Simulation summary

When FeNi₁₂Pt₃ in P4/mmm (constrained to the FeCo₃Ni₁₂ lattice) is calculated with PBEsol, the average nearest-neighbor distance is 2.422 Å and the mean distance between the platinum site and the 12 closest atoms is 2.471 Å. When Ba₃O₉Ti₂Zr in Pmm2 is calculated with r2SCAN (remark: doubtful), the reciprocal of the direction-averaged inverse hole effective mass is 1.350 m_0. When ordered CsAl₀.₅In₀.₅C₂O₆ in P-1 is calculated with PBEsol, the formation energy per atom is -1.8 eV atom⁻¹. When MoSSe₃V in P3m1 is calculated with r²SCAN+rVV10, the volume is 20 Å3/atom. When L10 NiPt ((100) biaxial strain, ε = -1.2%) is calculated with PBEsol, the unit cell dimension c is 3.534 Å, the mass per unit volume is 16.62 g/cm3, the average nearest-neighbor distance is 2.590 Å, the minimum distance from Ni to its nearest neighbors is 2.590 Å, the d_max from Ni to its first coordination shell is 2.710 Å and the strain along the (100) plane normal is 1.161 %. We ran r²SCAN+rVV10 on Cu₃O₄Sr in Cmmm and found that its max. atomic spin moment ms is 0.574 μ_B. We ran LDA on nickel monoaluminide (NiAl) in R-3m (remark: doubtful: it includes the strain energy of another functional's geometry) and found that its formation energy per atom is -0.4 eV atom⁻¹. As measured, NiAl (B2, Pm-3m) has a formation enthalpy of -0.61 eV/atom. We ran revM06 on Mn2GeBr6 in P-31c (remark: doubtful: it includes the strain energy of another functional's geometry) and found that its E_rel (reference: P-31m ordering, 67% unlike pairs) is -1.547 meV per atom.